Simulation summary

compound; case; functional; remark; stable charge with the Fermi level at the VBM of GaN [e]; stable charge with the Fermi level at the CBM of GaN [e]
a Ga vacancy near the interface of SiO2 on GaN(1-100); 4.3 Å into the GaN from interface 2, at a site bonded to 4 N; HSE06; "one site in one model; shallow levels aren't counted; the defect moves or rebonds away from this site"; 3; -3
C replacing Ga near the interface of Si₃N₄ on the polar GaN surfaces; 5.7 Å into the GaN from interface 1, the Ga face, (0001), of GaN against Si3N4; TASK; "one site in one model; shallow levels aren't counted"; 1; 0.00